DFT results

Within HSE06 ΔSCF on r2SCAN+rVV10 geometries, a C atom (in C6H19AlN3; bonded to 3 H and N; C-N 1.45 Å; one of 4 alike) of reacted Al(NMe2)3 (turned into C6H19AlN3 (with H from the slab, on O)) on dimerized Si(100) (2×1) fully covered by OH/H pairs, one per dimer, with the OH groups in line along one side of the row (coverage 0.85 × 10¹⁴ cm⁻²) (remark: its lab check passed, but had no case like this; the surface is metastable, as it has a lower form; other products may be lower) is found to have a BE(C 1s) relative to E_vac of the surface prior to adsorption (single-line experimental calibration) of 290.26 eV.